crystal	system	theory	remark	result
glassy InGaZnO4	Ga atom (bonded to 4 O; 3.38 Å from the defect) at an O vacancy holding one H (charge +1; as H on metal; the missing O was bonded to 2 Ga and 1 Zn; nearest metals Zn at 2.2 Å, Ga at 2.2 Å, Ga at 2.4 Å, Zn at 2.8 Å and Ga at 3.2 Å)	LAK on r2SCAN geometries	such values missed their lab check; a learned potential made the glass	quadrupole interaction constant C_Q of the ⁷¹Ga nucleus -15.5 MHz
glassy Ga2O3	Ga atom (neighbours O at 1.92, 1.97, 1.97, 2.00, 2.01 and 2.12 Å; nearest metal Ga at 2.89 Å; 3.63 Å from the defect) at interstitial H (charge +1; as a hydroxyl; nearest metals Ga at 2.4 Å, Ga at 2.5 Å, Ga at 2.8 Å, Ga at 3.3 Å and Ga at 3.3 Å)	DFT-r2SCAN	such values missed their lab check; a learned potential made the glass; includes a lasting rearrangement of the glass	quadrupole interaction constant C_Q of the ⁷¹Ga nucleus -11.0 MHz; ηQ 0.55
a-In–Ga–Zn–O with cation ratio In:Ga:Zn = 1:3:2	Ga atom (bonded to 4 O; 3.54 Å from the defect) at interstitial H (charge -1; as a hydroxyl; nearest metals Ga at 2.4 Å, Zn at 2.6 Å, In at 3.0 Å, Ga at 3.1 Å and Zn at 3.3 Å)	DFT-r2SCAN	such values missed their lab check; a learned potential made the glass; metals trap two of the electrons, and in HSE06 such forms are almost never as stable as charge +1; includes a lasting rearrangement of the glass	quadrupole interaction constant C_Q of the ⁷¹Ga nucleus 12.5 MHz; ηQ 0.23
a-In–Ga–Zn–O with cation ratio In:Ga:Zn = 5:1:6	Ga atom (bonded to 4 O; 3.78 Å from the defect) at interstitial H (charge +1; as a hydroxyl; nearest metals Zn at 2.6 Å, Ga at 2.7 Å, Zn at 2.8 Å, Zn at 2.8 Å and In at 2.9 Å)	HSE06 on r2SCAN geometries	such values missed their lab check; a learned potential made the glass; the sign means little, as η is near 1	quadrupole interaction constant C_Q of the ⁷¹Ga nucleus 25.0 MHz